monoclinic FeCoZnCuS₄ (P2, no. 3) was studied in r2SCAN+rVV10, where its volume equals 18.1 Å³/atom.

Within DFT-r2SCAN, cubic WV (Fd3̄m, no. 227) is found to have a volume of 14.6 Å³/atom.

Within DFT-r2SCAN, orthorhombic Cu₂Sr₂O₅ (Pbam, no. 55) is found to have a formation energy of -1.76 eV/atom.

triclinic Mn₂CaGeN₄ (P1, no. 1) was studied in DFT-r2SCAN, where its largest atomic moment equals 3.57 μB and its lead of parallel spins over the best other order equals -122 meV per magnetic atom.